Computed values

Th3As4 (I-43d) / TASK / median optical excitation energy 3.452 eV
Ag2RaSiS4 (I222, no. 23) / PBEsol / median optical excitation energy 5.564 eV
CuYSrSeTe2 (Cmcm, no. 63) / HSE06 / median optical excitation energy 5.115 eV
TiBaAs2O8 (P-3, no. 147) / HSE12s / median optical excitation energy 10.72 eV
Al2SeSTe (Cc) / PBEsol / median optical excitation energy 5.214 eV
Se4TeO (C2, no. 5) / M06-2X / median optical excitation energy 6.238 eV
ZnAs2 (Pna21) / B1WC / median optical excitation energy 4.593 eV
PbHfO3 (R-3c) / r2SCAN / median optical excitation energy 6.869 eV
Zn4S3Te (Cm, no. 8) / HSE06 / median optical excitation energy 6.590 eV
SiSTe (P21/c, no. 14) / HSE06+D3(BJ) / median optical excitation energy 6.221 eV
AuAgLa6O12 (C2/m, no. 12) / SCAN+rVV10 / median optical excitation energy 7.364 eV
Rb2Al2SeS3 (P1) / HSE06 / median optical excitation energy 8.249 eV / energy of mixing ΔE_mix (reference states: RbAlS2 and RbAlSe2, both in space group C2/c) 1.399 meV atom⁻¹
Te3SeO8 (Pm, no. 6) / RS-DDH / median optical excitation energy 8.436 eV
RhCoAs2S2 (P21, no. 4) / DSH / median optical excitation energy 4.159 eV
SnGe3O6 (R3, no. 146) / r2SCANh / median optical excitation energy 8.564 eV
Sn2Ge2STe3 (Cm, no. 8) / r2SCAN / median optical excitation energy 1.598 eV